RPBE-D3//r²SCAN+rVV10 gives SiH3(NMe2) adsorbed on fluorinated rutile TiO2(110), with 5.2 terminal F and 5.2 bridging F per nm² (molecularly adsorbed at 0.87 per nm²) (remark: not checked against measurements; the gap nearly closes, so it's sensitive to the cell and method; depends on the slab's thickness; the surface is metastable, as it has a lower form; at best metastable, as a reacted form is lower in r2SCAN+rVV10) an E_ad (negative values indicate attraction to the surface) of -0.75 eV. ωB97M-V//r²SCAN+rVV10 predicts that the reaction OH* + CF3COOH → O2CCF3* + H2O (surface group's replacement) on hydroxylated MgO(111) bearing 13.1 bridging OH groups per nm² (surface supercell of 0.91 nm²) (remark: not checked against measurements; a barrierless path may exist; a higher saddle may lie on the way; a lower path may exist; the saddle covers only a later part of the step; the saddle may be that of another motion) has an E_a (relative to the path's starting point) of 1.00 eV, a transition-state energy relative to the separated reactants of -0.15 eV and an activation energy of the reverse reaction starting from an intermediate of 1.17 eV. optB88-vdW//rev-vdW-DF2 gives the CHC(O)CFO adsorbate on Cu(111) (remark: the same calculation in rev-vdW-DF2 missed its lab check) an energy of formation from CH₄(g), H₂O(g), HF(g) and H₂(g) of 5.49 eV. one-shot HSE06 on r²SCAN+rVV10 orbitals and geometries gives a substrate-free SnO₂ film (tetragonal rutile, P42/mnm) with (100) orientation and 10 layers of cations (pristine surface) (remark: not checked against measurements; a one-shot gap may be too wide; the k-mesh can miss a band edge) an electron affinity from the bulk CBM, averaged over both surfaces of 6.38 eV. PBEsol ΔSCF on r²SCAN+rVV10 geometries gives a C atom (in C5H8O2; bonded to O and 2 C, and to Si of the surface) of reacted acetylacetone (enol) (inserted into a surface Si-Si bond) on Si(100)-2×1 surface saturated with H–Si–Si–OH dimers, all oriented the same way within a row (surface concentration Γ = 0.85 nm⁻²) (remark: other products may be lower) a C 1s binding energy (referenced to the vacuum level of the adsorbate-free surface, calibrated to one measured line) of 290.65 eV. transition-state theory on HSE06-D3(BJ)//r²SCAN+rVV10 gives the reaction B2H6 → B2H6* (in which its B-H bond parts) on amorphous Al₂O₃ with 7.2 OH/nm² (A = 1.11 nm², P = 10 Pa) (remark: r2SCAN+rVV10 missed its lab check on sticking probabilities; one patch of a glass that a learned potential made; other bonds change too; the slab has a lower form; with estimated vibrations) a base-10 logarithm of the reverse rate coefficient in s⁻¹ at 250 °C of 4.5. DD-RSH-CAM gives yttrium substituting for molybdenum in 2H-molybdenum diselenide (remark: the carriers may be the host's own; this method missed its lab check) a (0/-) acceptor level above the valence band of 0.30 eV, a (0/-) acceptor level below the conduction band of 1.08 eV, a (-/2-) double acceptor level above the valence band of 0.75 eV and a (-/2-) double acceptor level below the conduction band of 0.64 eV. r²SCAN predicts that gold (space group Fm3̄m) (pure shear stress on the (001) plane in the [110] direction) has a min. phonon freq. (7% shear strain, small-supercell q-points, excl. Γ acoustic modes, imaginary if < 0) of 1.08 THz.